Computed values

When K6AmO6 (space group R-3) is calculated with r2SCAN, the theoretical smallest valence-to-conduction band separation at the same k-point is 0.53 eV and the theoretical band gap with SOC is 0.54 eV. We ran HSE06 on monoclinic Ba2GeSe5 (space group P2_1/c) and found that its theoretical smallest valence-to-conduction band separation at the same k-point is 2.08 eV and its theoretical band gap with SOC is 2.04 eV. We ran HSE06 on monoclinic BaLu2F8 (space group C2/m) and found that its theoretical smallest valence-to-conduction band separation at the same k-point is 9.60 eV, its theoretical band gap with SOC is 9.41 eV and its theoretical smallest same-k valence-to-conduction gap with SOC is 9.57 eV. When monoclinic Cs3NaPt2(CN)8·3H2O (space group C2/c) is calculated with HSE06, the theoretical smallest valence-to-conduction band separation at the same k-point is 3.17 eV, the theoretical band gap with SOC is 2.99 eV and the theoretical smallest same-k valence-to-conduction gap with SOC is 2.99 eV.